First-principles data

compound	symmetry	theory	result
BeZn2GeP2Se2	P-4m2, no. 115	r2SCAN	magnetic moment 0.00 μB/atom
Nb3Mo2TcAl2	C2, no. 5	r2SCAN	calculated band gap 0.00 eV
Zr3BeB5	P2/m, no. 10	r2SCAN	calculated band gap 0.00 eV
Y5N3F4	R-3m, no. 166	r2SCAN+D4, from the optical spectrum	intraband plasma frequency 3.88 eV